First-principles data

PBE run on Fe2 Mn1 Ta3 [P-3m1, No. 164] finished: net magnetic moment μ = 0.3 μ_B/atom
r2SCAN+rVV10 run on Bi2 Cl1 O4 Sr1 [P4/mmm, No. 123] (remark: the magnetic order is undecided) finished: net magnetic moment μ = 0.1 μ_B/atom
r²SCAN run on Ar2 F6 P1 Tl1 [P4/mbm, No. 127] finished: net magnetic moment μ = 0.0 μ_B/atom
r²SCAN run on Cs1 O1 Po2 Ti2 [P4/mmm, No. 123] finished: net magnetic moment μ = 0.0 μ_B/atom